Q: What does LDA+U give for Cs2MnBr4 in I4/mmm (remark: not the ground state)?
A: The magnetic moment per atom is 0.71 μB per atom.

Task: estimate the DFT (PBEsol) result for Ca2NdRuO6 in Fm-3m (remark: doubtful).
Answer: magnetic moment per atom 0.03 μB per atom